We ran harmonic transition-state theory on RPBE//rev-vdW-DF2 on dissociation of adsorbed cyclo[CH(O)CH$_2$CH$_2$CHCHCH$_2$CH$_2$CH] into cyclo[C(O)CH$_2$CH$_2$CHCHCH$_2$CH$_2$CH]* and H* on Cu(111) and found that its log10(k$_f$/s⁻¹) at 200 °C is 2.7, its log10(k$_f$/s⁻¹) at 300 °C is 4.6, its log10(k$_f$/s⁻¹) at 400 °C is 5.9 and its log10 of the site-normalized backward rate constant in s⁻¹ at unit coverages, 300 °C is 3.1.
We ran harmonic transition-state theory on r²SCAN+rVV10//rev-vdW-DF2 on the reaction NiCp(NO)* → Ni(cyclo[CCHCHCHCH])(NO)* + H* on Si-terminated NiSi2(111) (remark: the same calculation in rev-vdW-DF2 missed its lab check on barriers; the barrier may be too low, as DFT didn't follow the whole path) and found that its log10(k$_f$/s⁻¹) at 200 °C is -0.4, its log10(k$_f$/s⁻¹) at 300 °C is 1.9, its log10(k$_f$/s⁻¹) at 400 °C is 3.5, its log10 of the site-normalized backward rate constant in s⁻¹ at unit coverages, 300 °C is -1.6 and its log₁₀ of the surface reaction probability per collision from the gas phase at 300 °C is -0.2.
We ran harmonic transition-state theory on optB88-vdW//rev-vdW-DF2 on the reaction CH3N(CH)CH* → CH3NCH* + CH* on Mo(110) (remark: the same calculation in rev-vdW-DF2 missed its lab check on barriers) and found that its log10(k$_f$/s⁻¹) at 200 °C is 7.1, its log10(k$_f$/s⁻¹) at 300 °C is 8.3, its log10(k$_f$/s⁻¹) at 400 °C is 9.1 and its log10 of the site-normalized backward rate constant in s⁻¹ at unit coverages, 300 °C is -6.9.
We ran harmonic transition-state theory on rev-vdW-DF2 on *CH$_3$CH$_2$CH$_2$ → *CH$_3$CHCH$_2$ + *H on Mo$_3$Si(110) (Si-terminated) (remark: this method missed its lab check on barriers) and found that its log10(k$_f$/s⁻¹) at 200 °C is 2.6, its log10(k$_f$/s⁻¹) at 300 °C is 4.4, its log10(k$_f$/s⁻¹) at 400 °C is 5.7 and its log10 of the site-normalized backward rate constant in s⁻¹ at unit coverages, 300 °C is 10.4.